HISS predicts that interstitial H atom in the vicinity of the a-HfO₂/a-SiO₂ interface (within amorphous HfO₂, 0.8 Å off interface 1, attached to 1 O in charge state q = +1, to 2 Hf in charge state q = -1) (remark: one site in one model; a metastable level in HSE06; the H stays a proton, with its electrons on the stack's own atoms; the same calculation in HSE06 missed its lab check) has a (+1/0) charge transition level above the a-HfO₂ VBM of 5.50 eV and a (0/-1) charge transition level above the a-HfO₂ VBM of 3.01 eV. HSE06 gives complex of one oxygen vacancy and 2 hydrogen atoms near the a-HfO₂/a-Al₂O₃ interface (d_int = 0.1 Å (in a-Al₂O₃, from interface #1)) (remark: one site in one model; the passivant doesn't stay bonded at the defect; the defect moves or rebonds away from this site; a nearby site is lower; a lower state of another sort isn't counted; its depth differs with its charge; this method missed its lab check) a (+4/+2) charge transition level above the a-HfO₂ VBM of 3.33 eV.